Relaxed structures from a DFT study of SiH3Cl adsorbed on Si-terminated NbSi2(10-12) precovered with 3.9 N(CH3)2 per nm²

They can include metastable forms and reference structures, such as a clean host or a free molecule. Learned potentials proposed many of the starting structures, and made any amorphous part.

A slab (C12ClH39N6Nb27Si61), relaxed in rev-vdW-DF2 with the first 45 atoms held:
146
Lattice="14.3393 0 0 -4.658 10.7008 0 0 0 25" pbc="T T F"
Si 10.837 1.617 6
Si 6.56 2.243 6.037
Si -0.275 5.184 6
Si 9.787 5.81 6.037
Si 2.952 8.751 6
Si -1.325 9.377 6.037
Si 13.782 0.504 6.487
Si 2.67 4.071 6.487
Si 5.897 7.638 6.487
Nb 8.364 0.541 6.881
Si 4.105 1.081 6.863
Nb 11.592 4.108 6.881
Si 7.332 4.648 6.863
Nb 0.479 7.674 6.881
Si 10.559 8.215 6.863
Nb 0.284 2.986 7.313
Nb 3.511 6.553 7.313
Nb 6.738 10.12 7.313
Nb 1.702 0.082 7.744
Nb 4.929 3.648 7.744
Nb 8.156 7.215 7.744
Si 9.119 3.031 7.763
Si -1.993 6.598 7.763
Si 1.234 10.165 7.763
Si 12.238 1.901 8.138
Si 1.126 5.468 8.138
Si 4.353 9.035 8.138
Si 6.803 2.023 8.588
Si 2.526 2.649 8.626
Si 10.03 5.59 8.588
Si 5.753 6.216 8.626
Si -1.082 9.157 8.588
Si 8.981 9.783 8.626
Si 9.748 0.911 9.076
Si -1.364 4.478 9.076
Si 1.863 8.045 9.076
Nb 4.331 0.947 9.47
Si 0.071 1.487 9.451
Nb 7.558 4.514 9.47
Si 3.298 5.054 9.451
Nb 10.785 8.081 9.47
Si 6.525 8.621 9.451
Nb 10.589 3.393 9.901
Nb -0.523 6.96 9.901
Nb 2.704 10.526 9.901
Nb 12.004 0.504 10.306
Si 5.076 3.444 10.316
Nb 0.897 4.066 10.3
Si 8.323 6.996 10.333
Nb 4.116 7.634 10.309
Si -2.814 10.563 10.307
Si 8.207 2.306 10.713
Si 11.437 5.852 10.71
Si 0.334 9.428 10.706
Si 12.853 3.074 11.202
Si 5.934 5.997 11.178
Si 1.728 6.628 11.178
Si 9.156 9.535 11.197
Si 4.948 10.191 11.182
Si 2.705 2.465 11.315
Si 8.911 4.908 11.687
Si -2.162 8.467 11.706
Si 5.732 1.32 11.764
Nb 0.298 1.389 12.044
Nb 3.55 4.958 11.988
Nb 6.752 8.499 12.01
Si -0.662 5.437 12.148
Si 10.499 1.809 12.225
Si 2.508 9.003 12.153
Nb 3.315 0.205 12.37
Nb 6.577 3.786 12.364
Nb 9.758 7.323 12.535
Nb 0.1 7.951 12.84
Si 12.262 0.192 12.906
Nb 7.998 0.772 12.894
Si 1.163 3.896 12.908
Nb 11.169 4.424 12.868
Si 4.306 7.45 12.931
Si 7.271 6.209 13.149
Si -3.765 9.819 13.12
Si 4.21 2.727 13.302
Si 8.884 3.17 13.462
Si -2.206 6.791 13.475
Si 0.92 10.337 13.565
Si 12.837 2.475 13.798
Si 1.954 6.172 13.828
Si 5.109 9.726 13.784
H 12.233 3.98 14.314
H 9.505 7.184 14.494
Si 10.019 5.685 14.85
N -1.243 7.519 14.833
N 6.794 0.147 14.851
H -2.113 9.455 14.951
H 6.513 2.214 15.135
N 4.078 2.72 15.051
H 2.415 8.769 15.098
H 0.251 0.751 15.213
H 2.693 1.144 15.157
H 5.077 4.567 15.225
H -0.491 5.594 15.258
H 6.157 7.487 15.404
N 13.12 2.231 15.515
H 1.199 3.919 15.539
N 2.311 5.714 15.521
N 5.587 9.519 15.461
C -1.726 8.67 15.612
C 6.767 1.33 15.719
C 2.385 9.676 15.71
H 9.901 0.872 15.8
C 3.417 1.667 15.802
C -0.726 6.527 15.784
C 4.741 3.735 15.862
H 3.7 7.265 15.853
C -0.276 1.259 16.034
H 10.868 6.147 15.999
C 6.345 8.399 15.988
H 7.439 8.591 15.963
Cl 8.344 5.103 16.122
H 4.118 0.91 16.205
H 7.766 1.481 16.158
H 11.717 3.66 16.201
C 1.627 4.656 16.238
H -0.882 9.091 16.186
H 3.341 9.78 16.24
C 10.407 0.014 16.271
H 0.187 6.921 16.253
H -2.523 8.362 16.314
H 11.477 0.273 16.375
H 5.622 3.35 16.402
C 3.017 6.614 16.417
H 1.566 9.576 16.448
H 6.049 1.194 16.548
H 13.56 0.487 16.649
C 12.469 2.963 16.59
H 4.06 4.129 16.626
H -1.475 6.312 16.567
H 0.477 1.754 16.677
H 2.865 2.089 16.66
H 2.32 4.13 16.914
H 0.809 5.03 16.884
H 2.335 7.255 17.015
H 6.058 8.201 17.038
H 3.626 6.039 17.137
H -1.132 3.539 17.182
H 11.962 2.268 17.285
H 5.335 10.568 17.288

A slab (C12ClH39N6Nb27Si61), relaxed in rev-vdW-DF2 with the first 45 atoms held:
146
Lattice="14.3393 0 0 -4.658 10.7008 0 0 0 25" pbc="T T F"
Si 10.837 1.617 6
Si 6.56 2.243 6.037
Si -0.275 5.184 6
Si 9.787 5.81 6.037
Si 2.952 8.751 6
Si -1.325 9.377 6.037
Si 13.782 0.504 6.487
Si 2.67 4.071 6.487
Si 5.897 7.638 6.487
Nb 8.364 0.541 6.881
Si 4.105 1.081 6.863
Nb 11.592 4.108 6.881
Si 7.332 4.648 6.863
Nb 0.479 7.674 6.881
Si 10.559 8.215 6.863
Nb 0.284 2.986 7.313
Nb 3.511 6.553 7.313
Nb 6.738 10.12 7.313
Nb 1.702 0.082 7.744
Nb 4.929 3.648 7.744
Nb 8.156 7.215 7.744
Si 9.119 3.031 7.763
Si -1.993 6.598 7.763
Si 1.234 10.165 7.763
Si 12.238 1.901 8.138
Si 1.126 5.468 8.138
Si 4.353 9.035 8.138
Si 6.803 2.023 8.588
Si 2.526 2.649 8.626
Si 10.03 5.59 8.588
Si 5.753 6.216 8.626
Si -1.082 9.157 8.588
Si 8.981 9.783 8.626
Si 9.748 0.911 9.076
Si -1.364 4.478 9.076
Si 1.863 8.045 9.076
Nb 4.331 0.947 9.47
Si 0.071 1.487 9.451
Nb 7.558 4.514 9.47
Si 3.298 5.054 9.451
Nb 10.785 8.081 9.47
Si 6.525 8.621 9.451
Nb 10.589 3.393 9.901
Nb -0.523 6.96 9.901
Nb 2.704 10.526 9.901
Nb 11.997 0.507 10.302
Si 5.079 3.434 10.306
Nb 0.887 4.066 10.306
Si 8.328 7.009 10.336
Nb 4.114 7.649 10.302
Si -2.8 10.578 10.312
Si 8.237 2.257 10.739
Si 11.445 5.856 10.743
Si 0.347 9.445 10.7
Si 12.824 3.049 11.169
Si 5.908 6.006 11.197
Si 1.738 6.636 11.162
Si 9.13 9.548 11.217
Si 4.948 10.209 11.193
Si 2.703 2.452 11.323
Si 8.969 4.931 11.607
Si -2.129 8.473 11.681
Si 5.754 1.324 11.755
Nb 0.287 1.397 12.046
Nb 3.54 4.935 12
Nb 6.744 8.512 12.012
Si 10.439 1.9 12.213
Si -0.643 5.457 12.194
Si 2.564 9.008 12.19
Nb 6.613 3.802 12.322
Nb 3.378 0.193 12.362
Nb 9.787 7.337 12.539
Nb 0.133 7.99 12.846
Si 12.239 0.283 12.897
Si 1.156 3.92 12.906
Si 4.368 7.425 12.914
Nb 8.038 0.843 12.966
Nb 11.173 4.467 12.966
Si 7.335 6.202 13.131
Si -3.716 9.84 13.078
Si 4.28 2.675 13.307
Si -2.165 6.851 13.481
Si 8.803 3.295 13.623
Si 1.063 10.368 13.609
Si -1.169 2.917 13.801
Si 1.961 6.258 13.763
Si 5.186 9.78 13.838
H 9.477 7.496 14.417
H 11.261 4.596 14.819
Si 10.079 5.967 14.842
N -1.175 7.536 14.841
H -1.998 9.492 14.949
H 0.889 1.408 15.03
N 8.706 2.106 14.995
H 7.677 8.956 15.038
H 10.815 1.934 15.125
N 4.338 2.777 15.052
H 5.906 4.225 15.237
H 6.627 2.21 15.332
H -0.467 5.583 15.269
H 3.35 0.966 15.432
N -0.817 2.565 15.485
H 1.788 3.837 15.504
N 2.247 5.887 15.468
N 5.677 9.458 15.495
H 4.291 4.85 15.587
C -1.606 8.713 15.615
C 4.937 3.966 15.688
H 2.835 7.88 15.735
C 0.17 1.562 15.849
C 9.938 1.984 15.783
C -0.732 6.507 15.798
C 7.55 2.084 15.905
H 10.887 6.563 15.947
C 6.969 8.916 15.877
C 3.889 1.753 15.979
H 14.042 0.58 16.068
C 1.895 4.688 16.192
Cl 8.488 5.367 16.187
H 6.891 7.861 16.203
H -0.734 9.128 16.151
H 0.142 6.879 16.345
C 2.692 6.964 16.325
H -2.388 8.436 16.345
H 3.778 9.861 16.315
H 7.508 1.109 16.415
H 9.914 1.089 16.41
H 10.029 2.868 16.438
H 12.09 3.834 16.367
H 4.738 1.275 16.508
H -1.538 6.287 16.519
C 4.771 9.506 16.625
H 0.727 1.885 16.748
H 3.208 2.169 16.743
H 7.636 2.88 16.666
C 12.828 3.076 16.652
H 7.393 9.499 16.72
H 5.114 3.761 16.756
H 0.944 4.802 16.751
H 3.654 6.703 16.808
H 2.674 4.441 16.935
H 1.971 7.19 17.138
H 4.663 8.508 17.086
H 12.308 2.266 17.2
H -0.792 3.537 17.356
H 5.154 10.175 17.422

A slab (C12ClH39N6Nb27Si61), relaxed in rev-vdW-DF2 with the first 45 atoms held:
146
Lattice="14.3393 0 0 -4.658 10.7008 0 0 0 25" pbc="T T F"
Si 10.837 1.617 6
Si 6.56 2.243 6.037
Si -0.275 5.184 6
Si 9.787 5.81 6.037
Si 2.952 8.751 6
Si -1.325 9.377 6.037
Si 13.782 0.504 6.487
Si 2.67 4.071 6.487
Si 5.897 7.638 6.487
Nb 8.364 0.541 6.881
Si 4.105 1.081 6.863
Nb 11.592 4.108 6.881
Si 7.332 4.648 6.863
Nb 0.479 7.674 6.881
Si 10.559 8.215 6.863
Nb 0.284 2.986 7.313
Nb 3.511 6.553 7.313
Nb 6.738 10.12 7.313
Nb 1.702 0.082 7.744
Nb 4.929 3.648 7.744
Nb 8.156 7.215 7.744
Si 9.119 3.031 7.763
Si -1.993 6.598 7.763
Si 1.234 10.165 7.763
Si 12.238 1.901 8.138
Si 1.126 5.468 8.138
Si 4.353 9.035 8.138
Si 6.803 2.023 8.588
Si 2.526 2.649 8.626
Si 10.03 5.59 8.588
Si 5.753 6.216 8.626
Si -1.082 9.157 8.588
Si 8.981 9.783 8.626
Si 9.748 0.911 9.076
Si -1.364 4.478 9.076
Si 1.863 8.045 9.076
Nb 4.331 0.947 9.47
Si 0.071 1.487 9.451
Nb 7.558 4.514 9.47
Si 3.298 5.054 9.451
Nb 10.785 8.081 9.47
Si 6.525 8.621 9.451
Nb 10.589 3.393 9.901
Nb -0.523 6.96 9.901
Nb 2.704 10.526 9.901
Nb 12.004 0.505 10.303
Si 5.073 3.422 10.299
Nb 0.889 4.072 10.304
Si 8.317 7.015 10.306
Nb 4.117 7.632 10.298
Si -2.797 10.555 10.309
Si 8.228 2.287 10.709
Si 11.453 5.85 10.725
Si 0.333 9.419 10.729
Si 4.937 10.184 11.135
Si 2.702 2.442 11.225
Si 12.827 3.063 11.199
Si 1.726 6.628 11.202
Si 9.174 9.584 11.208
Si 5.926 6.044 11.3
Si 5.711 1.319 11.719
Si 8.983 4.893 11.738
Si -2.138 8.46 11.73
Nb 0.314 1.381 12.012
Nb 3.547 4.945 12.009
Nb 6.785 8.547 11.982
Si 10.407 1.883 12.189
Si -0.714 5.45 12.209
Si 2.529 9.024 12.203
Nb 6.553 3.781 12.343
Nb 3.331 0.227 12.39
Nb 9.808 7.365 12.366
Si 12.247 0.339 12.909
Nb 7.949 0.847 12.88
Si 1.096 3.861 12.901
Nb 11.22 4.357 12.908
Si 4.341 7.416 12.934
Nb 0.109 7.938 12.898
Si 4.15 2.671 13.14
Si -3.749 9.784 13.138
Si 7.414 6.312 13.248
Si 5.115 9.845 13.514
Si 8.795 3.241 13.559
Si -2.299 6.792 13.579
Si 0.934 10.321 13.597
Si 13.049 2.619 13.845
Si 1.838 6.069 13.834
N 6.692 0.409 14.858
N 9.925 3.802 14.892
N -1.242 7.561 14.873
H 6.099 4.481 15.046
N 7.042 6.357 14.96
H -2.015 9.547 14.968
H 10.451 1.747 15.135
H 5.695 2.276 15.052
H 9.451 5.847 15.225
H 7.968 8.229 15.231
H 2.957 9.235 15.233
H 14.039 0.212 15.278
H 2.344 3.538 15.27
H -0.476 5.642 15.35
N -0.895 2.221 15.519
N 2.284 5.636 15.491
C 6.194 5.405 15.638
C -1.693 8.738 15.635
C 6.186 1.523 15.679
C 10.198 2.622 15.746
C 9.678 4.942 15.793
H 5.174 5.811 15.78
C 7.301 7.533 15.762
C 2.635 10.127 15.783
C -0.826 6.547 15.857
C -0.142 1.061 15.958
H 0.951 1.256 16.002
C 2.647 4.321 15.98
H 6.353 8.073 15.988
H 2.044 7.612 16.135
H 7.028 2.002 16.208
H -1.599 4.066 16.22
H 3.736 4.214 16.155
H -0.85 9.115 16.243
H -2.531 8.476 16.31
H 3.515 10.577 16.273
H 5.455 1.158 16.427
H 9.307 2.384 16.36
H 11.027 2.835 16.429
H 10.588 5.12 16.392
C -0.949 3.246 16.546
H 8.847 4.723 16.49
H -1.672 6.289 16.524
C 2.498 6.675 16.478
H -0.012 6.945 16.479
H 6.52 10.639 16.45
H 6.601 5.143 16.636
H 1.904 9.836 16.563
H 3.575 6.869 16.667
H 7.77 7.25 16.726
H 0.051 3.669 16.766
H 2.141 4.122 16.945
H 13.868 0.761 16.971
H 2.041 6.398 17.448
H 12.991 2.832 17.491
Si 6.356 10.155 17.846
H 5.142 9.305 17.98
H 7.563 9.423 18.309
Cl 10.763 1.106 19.081

A slab (C12ClH39N6Nb27Si61), relaxed in rev-vdW-DF2 with the first 45 atoms held:
146
Lattice="14.3393 0 0 -4.658 10.7008 0 0 0 25" pbc="T T F"
Si 10.837 1.617 6
Si 6.56 2.243 6.037
Si -0.275 5.184 6
Si 9.787 5.81 6.037
Si 2.952 8.751 6
Si -1.325 9.377 6.037
Si 13.782 0.504 6.487
Si 2.67 4.071 6.487
Si 5.897 7.638 6.487
Nb 8.364 0.541 6.881
Si 4.105 1.081 6.863
Nb 11.592 4.108 6.881
Si 7.332 4.648 6.863
Nb 0.479 7.674 6.881
Si 10.559 8.215 6.863
Nb 0.284 2.986 7.313
Nb 3.511 6.553 7.313
Nb 6.738 10.12 7.313
Nb 1.702 0.082 7.744
Nb 4.929 3.648 7.744
Nb 8.156 7.215 7.744
Si 9.119 3.031 7.763
Si -1.993 6.598 7.763
Si 1.234 10.165 7.763
Si 12.238 1.901 8.138
Si 1.126 5.468 8.138
Si 4.353 9.035 8.138
Si 6.803 2.023 8.588
Si 2.526 2.649 8.626
Si 10.03 5.59 8.588
Si 5.753 6.216 8.626
Si -1.082 9.157 8.588
Si 8.981 9.783 8.626
Si 9.748 0.911 9.076
Si -1.364 4.478 9.076
Si 1.863 8.045 9.076
Nb 4.331 0.947 9.47
Si 0.071 1.487 9.451
Nb 7.558 4.514 9.47
Si 3.298 5.054 9.451
Nb 10.785 8.081 9.47
Si 6.525 8.621 9.451
Nb 10.589 3.393 9.901
Nb -0.523 6.96 9.901
Nb 2.704 10.526 9.901
Nb 12.005 0.504 10.318
Si 5.092 3.446 10.303
Nb 0.884 4.055 10.3
Si 8.32 6.981 10.336
Nb 4.116 7.635 10.281
Si -2.814 10.57 10.304
Si 8.227 2.283 10.742
Si 11.455 5.815 10.741
Si 0.344 9.424 10.69
Si 1.716 6.601 11.111
Si 9.217 9.601 11.144
Si 12.811 3.069 11.225
Si 5.959 6.015 11.201
Si 4.952 10.188 11.191
Si 2.703 2.476 11.308
Si 5.764 1.312 11.73
Si -2.147 8.461 11.675
Si 8.99 4.895 11.775
Nb 0.298 1.395 12.028
Nb 3.561 4.973 11.974
Nb 6.805 8.513 12.038
Si 2.516 9.002 12.14
Si -0.669 5.448 12.219
Si 10.346 1.939 12.285
Nb 3.346 0.214 12.356
Nb 6.591 3.777 12.357
Nb 9.717 7.435 12.535
Nb 0.088 7.972 12.837
Si 12.101 0.346 12.911
Nb 7.978 0.753 12.897
Si 1.127 3.848 12.935
Si 4.37 7.453 12.853
Nb 11.246 4.443 12.955
Si -3.646 9.873 13.084
Si 7.345 6.123 13.193
Si 4.2 2.745 13.271
H 8.378 8.59 13.304
Si 1.904 6.275 13.487
Si -2.245 6.847 13.516
Si 0.925 10.318 13.546
Si 8.72 3.151 13.777
Si 5.126 9.646 13.82
Si 12.891 2.514 13.872
N -1.142 7.526 14.826
N 6.702 0.129 14.892
N 3.784 2.923 14.967
H 2.775 1.087 15.149
H 4.745 4.784 15.143
Si 9.533 7.131 15.106
H 2.687 8.799 15.08
H -2.091 9.416 15.07
H 13.662 0.01 15.243
H -0.319 5.595 15.182
H 5.049 7.044 15.218
H 6.057 2.107 15.305
N 5.646 9.058 15.416
N 13.283 2.068 15.535
N 8.721 3.163 15.536
H 10.484 2.025 15.637
Cl 10.758 5.322 15.616
C 2.89 2.043 15.684
C 4.038 4.149 15.697
H 7.061 4.436 15.743
C -0.526 6.526 15.726
C -1.521 8.684 15.658
C 2.466 9.671 15.71
C 6.297 1.183 15.833
H 1.883 2.497 15.774
H 8.266 6.765 15.84
H 11.274 0.156 15.89
H 3.103 4.732 15.851
C 13.845 0.804 15.98
C 5.31 7.776 15.999
H -0.609 9.181 16.029
H 0.424 6.926 16.118
H 10.127 8.077 16.122
H 0.596 0.863 16.151
H -1.511 3.992 16.248
C 9.72 2.449 16.303
H 3.367 9.942 16.282
H 5.418 0.86 16.424
C 7.826 3.947 16.362
H 1.665 9.394 16.422
C 6.276 9.936 16.379
H 7.127 1.365 16.529
H -2.132 8.361 16.518
C -1.019 3.073 16.583
H -1.203 6.307 16.57
H 6.171 7.376 16.565
H 3.264 1.839 16.707
H 4.463 3.924 16.696
H 4.447 7.843 16.697
H 7.153 9.435 16.829
H 13.379 0.502 16.935
H 9.258 1.62 16.876
H 0.022 3.324 16.878
H 8.379 4.734 16.908
H 10.224 3.113 17.028
H 7.323 3.315 17.119
H 5.594 10.215 17.21
H 12.799 2.711 17.489

A slab (C12ClH39N6Nb27Si61), relaxed in rev-vdW-DF2 with the first 45 atoms held:
146
Lattice="14.3393 0 0 -4.658 10.7008 0 0 0 25" pbc="T T F"
Si 10.837 1.617 6
Si 6.56 2.243 6.037
Si -0.275 5.184 6
Si 9.787 5.81 6.037
Si 2.952 8.751 6
Si -1.325 9.377 6.037
Si 13.782 0.504 6.487
Si 2.67 4.071 6.487
Si 5.897 7.638 6.487
Nb 8.364 0.541 6.881
Si 4.105 1.081 6.863
Nb 11.592 4.108 6.881
Si 7.332 4.648 6.863
Nb 0.479 7.674 6.881
Si 10.559 8.215 6.863
Nb 0.284 2.986 7.313
Nb 3.511 6.553 7.313
Nb 6.738 10.12 7.313
Nb 1.702 0.082 7.744
Nb 4.929 3.648 7.744
Nb 8.156 7.215 7.744
Si 9.119 3.031 7.763
Si -1.993 6.598 7.763
Si 1.234 10.165 7.763
Si 12.238 1.901 8.138
Si 1.126 5.468 8.138
Si 4.353 9.035 8.138
Si 6.803 2.023 8.588
Si 2.526 2.649 8.626
Si 10.03 5.59 8.588
Si 5.753 6.216 8.626
Si -1.082 9.157 8.588
Si 8.981 9.783 8.626
Si 9.748 0.911 9.076
Si -1.364 4.478 9.076
Si 1.863 8.045 9.076
Nb 4.331 0.947 9.47
Si 0.071 1.487 9.451
Nb 7.558 4.514 9.47
Si 3.298 5.054 9.451
Nb 10.785 8.081 9.47
Si 6.525 8.621 9.451
Nb 10.589 3.393 9.901
Nb -0.523 6.96 9.901
Nb 2.704 10.526 9.901
Nb 12.005 0.498 10.291
Si 5.075 3.421 10.296
Nb 0.891 4.072 10.316
Si 8.32 7.018 10.305
Nb 4.116 7.63 10.29
Si -2.802 10.56 10.318
Si 8.227 2.286 10.706
Si 11.452 5.85 10.715
Si 0.33 9.419 10.733
Si 4.932 10.175 11.129
Si 2.698 2.441 11.232
Si 12.838 3.062 11.2
Si 1.722 6.63 11.198
Si 9.191 9.59 11.222
Si 5.927 6.046 11.301
Si 5.715 1.313 11.719
Si 8.978 4.892 11.728
Si -2.154 8.475 11.751
Nb 0.322 1.374 12.022
Nb 3.55 4.958 12.013
Nb 6.782 8.549 11.975
Si 10.396 1.885 12.178
Si -0.704 5.432 12.184
Si 2.519 9.029 12.207
Nb 6.552 3.784 12.342
Nb 3.335 0.228 12.405
Nb 9.802 7.363 12.364
Si 12.228 0.304 12.874
Nb 7.953 0.848 12.874
Si 1.112 3.873 12.944
Nb 11.206 4.347 12.88
Si 4.332 7.436 12.917
Nb 0.106 7.928 12.904
Si 4.165 2.686 13.121
Si -3.759 9.789 13.2
Si 7.411 6.318 13.257
Si -2.295 6.74 13.525
Si 5.121 9.851 13.513
Si 8.786 3.247 13.561
Si 0.941 10.327 13.623
Si 12.928 2.487 13.827
Si 1.904 6.164 13.84
N 6.716 0.453 14.857
N 9.916 3.852 14.879
N -1.237 7.351 14.876
H 5.698 2.316 15.038
N 7.011 6.464 14.956
H 5.823 4.728 15.061
H -2.061 9.271 15.067
H 10.407 1.798 15.185
H -0.561 5.372 15.175
H 9.442 5.905 15.16
H 8.114 8.242 15.192
H 3.085 3.936 15.345
H 2.978 9.287 15.274
H 8.422 10.602 15.318
N 13.316 1.989 15.489
H 1.779 2.157 15.465
N 2.338 5.896 15.525
H 3.601 0.528 15.604
C 6.041 5.64 15.638
C 6.262 1.607 15.657
C 7.359 7.645 15.724
C -1.702 8.46 15.707
C 10.237 2.713 15.768
C 9.638 5.008 15.75
C -0.891 6.23 15.767
H 5.084 6.187 15.759
C 2.683 10.202 15.799
H 6.47 8.291 15.899
H 0.098 3.695 15.979
C 12.947 0.707 16.061
H 7.141 2.135 16.066
C 2.835 4.673 16.121
H 1.664 7.798 16.093
Si 2.36 1.04 16.233
H 3.583 10.66 16.243
H -0.87 8.84 16.327
H 11.896 0.665 16.415
H 11.136 2.946 16.352
H 8.776 4.808 16.414
H 10.526 5.189 16.381
H -1.772 5.935 16.366
H -2.528 8.143 16.373
H 5.625 1.278 16.498
H 9.401 2.533 16.47
C -0.583 2.977 16.458
H -0.094 6.527 16.459
C 2.257 6.968 16.496
H -3.28 10.651 16.462
H 6.398 5.348 16.647
H 1.975 9.949 16.611
H 3.742 4.856 16.725
H 7.764 7.356 16.714
H 2.086 4.232 16.805
H 3.263 7.354 16.768
H 13.594 0.475 16.923
H -1.408 3.548 16.932
H -0.025 2.489 17.276
H 1.782 6.617 17.433
Cl 2.919 1.732 18.136

A slab (C12ClH39N6Nb27Si61), relaxed in rev-vdW-DF2 with the first 45 atoms held:
146
Lattice="14.3393 0 0 -4.658 10.7008 0 0 0 25" pbc="T T F"
Si 10.837 1.617 6
Si 6.56 2.243 6.037
Si -0.275 5.184 6
Si 9.787 5.81 6.037
Si 2.952 8.751 6
Si -1.325 9.377 6.037
Si 13.782 0.504 6.487
Si 2.67 4.071 6.487
Si 5.897 7.638 6.487
Nb 8.364 0.541 6.881
Si 4.105 1.081 6.863
Nb 11.592 4.108 6.881
Si 7.332 4.648 6.863
Nb 0.479 7.674 6.881
Si 10.559 8.215 6.863
Nb 0.284 2.986 7.313
Nb 3.511 6.553 7.313
Nb 6.738 10.12 7.313
Nb 1.702 0.082 7.744
Nb 4.929 3.648 7.744
Nb 8.156 7.215 7.744
Si 9.119 3.031 7.763
Si -1.993 6.598 7.763
Si 1.234 10.165 7.763
Si 12.238 1.901 8.138
Si 1.126 5.468 8.138
Si 4.353 9.035 8.138
Si 6.803 2.023 8.588
Si 2.526 2.649 8.626
Si 10.03 5.59 8.588
Si 5.753 6.216 8.626
Si -1.082 9.157 8.588
Si 8.981 9.783 8.626
Si 9.748 0.911 9.076
Si -1.364 4.478 9.076
Si 1.863 8.045 9.076
Nb 4.331 0.947 9.47
Si 0.071 1.487 9.451
Nb 7.558 4.514 9.47
Si 3.298 5.054 9.451
Nb 10.785 8.081 9.47
Si 6.525 8.621 9.451
Nb 10.589 3.393 9.901
Nb -0.523 6.96 9.901
Nb 2.704 10.526 9.901
Nb 12.006 0.5 10.293
Si 5.074 3.42 10.299
Nb 0.89 4.069 10.311
Si 8.318 7.016 10.307
Nb 4.117 7.629 10.295
Si -2.802 10.559 10.316
Si 8.225 2.289 10.703
Si 11.45 5.849 10.72
Si 0.329 9.423 10.732
Si 4.932 10.167 11.126
Si 2.707 2.443 11.234
Si 12.834 3.061 11.201
Si 1.724 6.628 11.194
Si 9.187 9.591 11.223
Si 5.928 6.043 11.301
Si 5.705 1.32 11.726
Si 8.981 4.895 11.737
Si -2.153 8.475 11.741
Nb 0.32 1.376 12.017
Nb 3.552 4.95 12.01
Nb 6.785 8.547 11.979
Si 10.396 1.889 12.171
Si -0.704 5.441 12.185
Si 2.515 9.03 12.21
Nb 6.552 3.78 12.346
Nb 3.333 0.228 12.405
Nb 9.8 7.365 12.368
Si 12.23 0.342 12.878
Nb 7.953 0.845 12.864
Si 1.104 3.864 12.924
Nb 11.219 4.344 12.892
Si 4.334 7.441 12.924
Nb 0.104 7.937 12.897
Si 4.144 2.673 13.157
Si -3.752 9.788 13.187
Si 7.4 6.315 13.265
Si -2.302 6.755 13.53
Si 5.162 9.892 13.51
Si 8.795 3.239 13.554
Si 0.937 10.337 13.634
Si 1.883 6.139 13.808
Si 12.999 2.524 13.866
N 6.745 0.447 14.855
N 9.929 3.818 14.879
N -1.236 7.407 14.859
H 5.913 4.614 15.048
N 6.992 6.419 14.966
H 10.458 1.765 15.147
H 5.745 2.315 15.053
H -2.003 9.366 15.094
H -0.479 5.462 15.155
H 9.424 5.859 15.186
H 8.001 8.248 15.225
H 2.992 9.268 15.248
H 8.688 10.596 15.207
H 2.557 3.707 15.278
N 13.382 1.987 15.519
N 2.29 5.783 15.483
C 6.345 1.62 15.654
C 10.256 2.663 15.746
C 6.095 5.517 15.652
C -1.698 8.508 15.708
C 9.652 4.962 15.766
H 5.112 5.997 15.826
C -0.855 6.299 15.752
C 7.281 7.604 15.751
C 2.708 10.18 15.784
H 1.804 1.596 15.937
H 6.362 8.2 15.941
C 13.174 0.637 16.005
H 7.245 2.152 16.002
C 2.635 4.495 16.041
H 1.843 7.735 16.091
H -0.488 3.917 16.204
H 3.615 10.624 16.229
H -1.728 5.961 16.343
H -2.555 8.193 16.336
H 12.146 0.48 16.398
H 9.412 2.449 16.429
H 11.139 2.901 16.352
H 3.665 4.472 16.45
H 8.808 4.74 16.447
H 10.549 5.155 16.379
H -0.074 6.628 16.45
H -0.871 8.821 16.367
H 3.895 0.444 16.467
H 5.755 1.311 16.535
C 2.373 6.848 16.46
C -0.691 2.918 16.599
H 6.504 5.21 16.636
H 2.001 9.925 16.598
H 3.422 7.14 16.681
H 7.708 7.321 16.734
H 13.876 0.413 16.829
H 1.953 4.243 16.874
Si 2.575 0.875 16.977
H 0.192 2.599 17.183
H 12.81 2.995 17.323
H 1.913 6.538 17.419
H -2.851 10.416 17.505
Cl 2.944 2.118 18.607
